* Fe₅Pt₄Pd [P2/m], (1 1 0) slab, 6.9 Å film: HSE12s total magnetic moment per atom 1.91 μ_B/atom
* Hf₂ZrCrN₄ [Pmmm]: HSE06 total magnetic moment per atom 0.38 μ_B/atom
* ordered NiSi₀.₈₇₅Ge₀.₁₂₅ [R3]: PET-OMat-S (machine-learned potential) E_f -0.36 eV atom⁻¹
* KLi₂F₃ [I4/mmm], (1 0 0) slab, 5.6 Å film: HSE06 ionization energy 8.50 eV
* ordered Ir₃Te₇.₅Se₀.₅ [P1], middle pair: PET-MAD-S 1.6 (machine-learned potential) defect–defect interaction energy (negative if attractive) -0.264 eV
* CsClF [I4/mmm]: vdW-DF2 (remark: doubtful: it includes the strain energy of another functional's geometry) E_f -2.19 eV atom⁻¹
* CrMn₂Si [Fm-3m], (1 1 0) slab, 9.8 Å film: r²SCAN (remark: doubtful) total magnetic moment per atom 0.47 μ_B/atom
* AgSn₄Se₅ [I4/m], (1 1 0) slab, 19.6 Å film: PBEsol DOS within ~0.2 eV of EF 0.355 states/eV per atom